Calculated properties

crystal	theory	q_Bader(ads) [e]	ΔΦ (after minus before adsorption) at one adsorbate per 1.02 nm² [eV]	harmonic ν_max of the adsorbate [cm⁻¹]
adsorbed CC(CF3)O on Ru(0001)	rev-vdW-DF2	-1.06	0.51	1250